rev-vdW-DF2 predicts that the band of the Si-O stretch of OH bonded to Si (2 modes per cell) at the reacting site after the step Ge-O-H* + Hf(NMe2)4 → Ge-O-Hf(NMe2)3* + HNMe2 (earlier: GeCl4 binds at O-H and loses Cl as HCl, then H2O replaces the grafted group's Cl with OH, releasing HCl (three times)) on α-cristobalite SiO2(101) with 4.9 single silanols per nm² (1.6 nm² cell) (remark: not checked against measurements; the product may have lower forms) has an infrared intensity per cell for polarization perpendicular to the surface of 75 km/mol.